First-principles data

We ran PBEsol on HSE06 geometries on the complex formed by substitutional Pt and Li in an interstitial position in Si (charge -1, spin 1, about Cs symmetry, nucleus: Pt with 4 Si at 2.32 to 2.35 Å and 1 Li at 2.45 Å, part of the defect and with the most spin) (remark: transition-metal guests' couplings missed their lab check; the ground state is unsure; sensitive to the k-mesh; much of the isotropic part may be the PAW potential's error; rough, as it's sensitive to the k-mesh; the orbital term is left out, and may be large) and found that its average of the three principal values of the ¹⁹⁵Pt hyperfine tensor is 39.3 MHz.